clean Cu(111) surface, etch step Cl2(g) → 2 Cl (each on 3 Cu) (Cl2 breaking its Cl-Cl bond), surface area of 0.88 nm² per cell / r²SCAN+rVV10 (remark: not checked against measurements) / reaction energy (from the separated reactants to the product): -4.60 eV
α-cristobalite SiO2(101) with 4.9 single silanols per nm², reaction O-SiMe2(NMe2)* + O → O-SiMe2(NMeCH2)* + OH (hydrogen abstraction by a radical; following O-H* + SiMe2(NMe2)2 → O-SiMe2(NMe2)* + HNMe2; the grafted Si is bonded to one O of the surface), 1.63 nm² cell / rev-vdW-DF2//r²SCAN+rVV10 (remark: not checked against measurements) / reaction energy (from the separated reactants to the separated products): -0.57 eV
crystalline silicon (Fd-3m) with 9.2×10²⁰ cm⁻³ of nitrogen impurities occupying 1.85% of the lattice sites, non-SOC calculation, ordered array of charge-neutral dopants, undoped r2SCAN cell parameters, dopant point group 3m / LAK on r²SCAN geometries (remark: not checked against measurements; another form is close in energy, and other methods may prefer it; other states lie between the host-like edges) / calculated change in the band gap on doping (between the host-like band edges): 0.014 eV
otherwise hydrogen-terminated Si(001) 2x1 surface, reaction SiHCl3(g) → SiCl3* + H* (dissociative adsorption) at the two atoms of one dimer (bare Ge and bare Ge), A = 2.36 nm² per surface cell / transition-state theory on ωB97M-V//r²SCAN+rVV10 (remark: r2SCAN+rVV10 missed its lab check on barriers) / log10 of the rate constant of crossing the barrier in s⁻¹ (from the adsorbed state, 800 °C): 8.8 / log10 of the rate constant of crossing the barrier in s⁻¹ (from the adsorbed state, 1000 °C): 9.3
amorphous InGaZnO4 of low density (5.24 g/cm³), O atom (bonded to 2 Ga and 1 Zn at 1.87 to 2.02 Å), defect-free, quenched sample 4 / LAK on r²SCAN geometries (remark: such values missed their lab check; a learned potential made the glass) / quadrupole coupling C_Q of ¹⁷O: 4.00 MHz
a free-standing (100) film of 2 cation layers cut from brookite (Pbca) TiO2, indexed on a 9.2 × 5.4 × 5.1 Å cell, bare / r²SCAN+rVV10 (remark: not checked against measurements; the film left that phase as it relaxed, and what it became depends on the search) / mean cation Bader charge in cation layer 1 (counted from the surface, mean of both faces): 2.25 e
clean TiN(100), reaction InMe3 → InMe2* + Me* (InMe3 = trimethylindium), A = 1.16 nm² per cell / optB88-vdW//r²SCAN+rVV10 (remark: r2SCAN+rVV10 missed its lab check on barriers; a structure isn't fully relaxed) / activation barrier (from the adsorbed state): 0.60 eV / transition-state energy (relative to the separated reactants): -0.67 eV
tetragonal PbZr₀.₅Ti₀.₅O₃(001) thin film (space group P4mm) with silver (001) top and bottom electrodes shorted together, 17 cation planes thick, ending in PbO, ordered alloy, fcc Ag strained to fit the film, single domain / r²SCAN+rVV10 (remark: not checked against measurements) / mean out-of-plane polar cation-anion offset in the bulk: 0.42 Å
[Ru(C₄H₅NO₄)(H₂O)₃]⁺(aq), octahedral, doublet, ligand bound by 1 amine N and 2 carboxyl O; ligand, in any protonation state: iminodiacetate / ωB97M-V/SMD//B3LYP-D4 with no outer waters / intrinsic atomic orbital charge on Ru: 1.31 e / intrinsic atomic orbital charge on the iminodiacetate ligand: -0.91 e / mean intrinsic atomic orbital charge per water ligand: 0.20 e / intrinsic atomic orbital charge on the most positive H: 0.450 e / spin population on Ru: 0.91
solid Pd(C9H12F6NO2)2 (C9H12F6NO2 has SMILES COCCN=C(C)CC([O-])(C(F)(F)F)C(F)(F)F), P-1 phase, molecular solid, 1 formula unit in each primitive cell / PBE0-D4//rev-vdW-DF2 (remark: the same calculation in rev-vdW-DF2 missed its lab check on differences between like compounds; melting and decomposition are ignored; this method overstates metal-organics' vapor pressures, on average over tenfold) / log10 of the vapor pressure in Pa (25 °C): -3.9 / log10 of the vapor pressure in Pa (175 °C): 3.8 / log10 of the vapor pressure in Pa (225 °C): 5.3 / log10 of the vapor pressure in Pa (275 °C): 6.5 / sublimation temperature at a vapor pressure of 1 Torr: 404 K
a 2-atom Ir cluster on W(110), unreacted with the surface / RPBE (remark: the same calculation in r2SCAN+rVV10 missed its lab check) / energy of the heaped or upright form less the flat-lying form: 4.10 eV
*CH₂CH → *C₂H₂ + *H over Co(0001) / harmonic transition-state theory on r²SCAN+rVV10//rev-vdW-DF2 (remark: the same calculation in rev-vdW-DF2 missed its lab check on barriers) / log10 of the forward rate constant in s⁻¹ (200 °C): 12.9 / log10 of the forward rate constant in s⁻¹ (300 °C): 12.8 / log10 of the forward rate constant in s⁻¹ (400 °C): 12.8 / log10 of the backward rate constant in s⁻¹ (300 °C, per site at unit coverages): 4.1
CH₂C(C)C(C)CH₂O* on O-precovered Ru(0001), 11.8 O nm⁻², in-plane cell area 1.02 nm² / rev-vdW-DF2 (remark: this method missed its lab check on clean surfaces) / formation energy (against CH4(g), H2O(g) and H2(g)): 9.20 eV / change in adsorption energy from the clean surface (positive if weaker): 3.34 eV
NiSi [No. 62], free-standing 0.84 nm thick (001) film, slab of 12 atomic layers cleaved to leave Si 0.59 Å above the underlying Ni plane on each face / r2SCAN (remark: not checked against measurements) / excess energy over the bulk crystal (0 K): 0.367 eV/atom / excess energy per nominal surface area (0 K): 2.06 J/m²
gas-phase reaction Ti(vinyl)(OMe)3 → TiH(OMe)3 + C2H2 / ωB97M-V//PBE0-D3(BJ) (remark: not checked against measurements) / reaction enthalpy at 298 K: 172.6 kJ/mol / Gibbs energy of reaction at 298 K and 1 bar: 133 kJ/mol / Gibbs energy of reaction at 500 K and 1 bar: 103 kJ/mol / Gibbs energy of reaction at 700 K and 1 bar: 74 kJ/mol
Li2Pd [P6/mmm], r2SCAN structure / LAK + Boltzmann transport with a constant mean free path (remark: the same calculation in r2SCAN missed its lab check; the lattice has imaginary phonons at 295 K in one or more functionals; so anisotropic that a polycrystal's value can lie far from the mean) / ordinary weak-field Hall coefficient at 295 K (negative if electron-like) (field along a): -1.60 ×10⁻¹⁰ m³/C / ordinary weak-field Hall coefficient at 295 K (negative if electron-like) (field along c): -3.19 ×10⁻¹⁰ m³/C / ordinary weak-field Hall coefficient at 295 K (negative if electron-like) (averaged over directions): -2.13 ×10⁻¹⁰ m³/C
Pca2_1 HfO₂:(Gd,Ce) with 6.25% Gd and 3.12% Ce on the cation sublattice and 1.56% charge-compensating V_O on the O sublattice, zero external stress, one Hf₂₉Gd₂CeO₆₃ SQS supercell, one domain, index 1 for the long axis and 3 for the polar axis, pointing along P relative to fluorite / LDA (remark: not checked against measurements) / elastic constant C11: 397 GPa / elastic constant C22: 394 GPa / elastic constant C33: 388 GPa / elastic constant C23: 136 GPa / elastic constant C13: 137 GPa / elastic constant C12: 165 GPa
ZnO, Ag at an interstitial site, at the global minimum of its migration energy profile / r2SCAN (remark: a rival form or path lies close; not checked against measurements) / relaxation volume (charge +1, Fermi level at the valence band top): 19.0 Å³ / relaxation volume (charge +1, Fermi level at the conduction band bottom): 20.7 Å³
CHC overlayer on Ti₅Si₃(0001) with both Si and Ti exposed, in-plane cell area 1.44 nm² / r²SCAN+rVV10//rev-vdW-DF2 (remark: not checked against measurements; run without spin, with rev-vdW-DF2's change with spin added; the program warned about an electronic state) / mean formation energy per adsorbate (0.7 per nm², against CH4(g) and H2(g)): 1.06 eV / mean formation energy per adsorbate (2.8 per nm², against CH4(g) and H2(g)): 1.70 eV / mean formation energy per adsorbate (3.5 per nm², against CH4(g) and H2(g)): 2.03 eV / mean formation energy per adsorbate (5.6 per nm², against CH4(g) and H2(g)): 2.63 eV / mean formation energy per adsorbate (6.9 per nm², against CH4(g) and H2(g)): 2.95 eV
a-In–Ga–Zn–O with cation ratio In:Ga:Zn = 4:2:3, O atom (neighbours Ga at 1.88 Å (which has 5 O), Zn at 1.93 Å (4 O), In at 2.11 Å (6 O)), pristine structure from quench run 3, 1 eV line broadening, absolute energy scale set by the measured peak of ZnO / LAK with a full core hole on r²SCAN geometries (remark: not checked against measurements; a learned potential made the glass) / peak cross-section of the O K-edge absorption (1st of 4 peaks): 0.84 Mb / peak cross-section of the O K-edge absorption (2nd of 4 peaks): 0.61 Mb / peak cross-section of the O K-edge absorption (3rd of 4 peaks): 0.70 Mb / peak cross-section of the O K-edge absorption (4th of 4 peaks): 0.56 Mb
rhombohedral GeTe, As at an interstitial site, each chemical potential set to the energy per atom of the pure element / HSE06 (remark: a lower state may be missing; not checked against measurements) / formation energy with Fermi level in mid gap: 2.10 eV / most stable charge with Fermi level in mid gap: -1 e / formation energy with Fermi level at valence band top (charge +1): 2.19 eV / formation energy with Fermi level at valence band top (charge 0): 2.20 eV / formation energy with Fermi level at valence band top (charge -1): 2.46 eV
a-In–Ga–Zn–O with cation ratio In:Ga:Zn = 2:1:2, H atom (of a hydroxyl; nearest O at 0.974 and 2.18 Å; its O has Ga at 2.04 Å (which has 5 O), Ga at 2.07 Å (5 O), Zn at 2.13 Å (5 O)) at interstitial H (charge +1; as a hydroxyl; nearest metals Ga at 2.3 Å, Zn at 2.4 Å, Ga at 2.5 Å, Ga at 2.9 Å and In at 3.3 Å) / r2SCAN (remark: such values missed their lab check, which had only other elements; a learned potential made the glass; includes a lasting rearrangement of the glass) / quadrupole coupling C_Q of ²H: 0.272 MHz / field-gradient asymmetry η: 0.04
SiBr4 adsorbed on bare α-Al2O3(0001), coverage 0.73 per nm², intact / r²SCAN+rVV10 (remark: at best metastable, as a reacted form is lower in r2SCAN+rVV10) / net Bader charge on the adsorbate: 0.02 e / vacuum level shift on adsorption: -0.61 eV
Si-substituted Pca2₁ Hf₀.₅Zr₀.₅O₂, 6.25% of cation sites, -1% biaxially strained (111) film, disorder represented by a single Hf₁₅Zr₁₅Si₂O₆₄ SQS, concerted polarization flip, polar and spacer layers exchanging roles / r²SCAN+rVV10 (remark: another path to the same state is lower) / volume per cation site (at the transition state): 34.03 Å³ / calculated band gap (at the transition state): 5.0 eV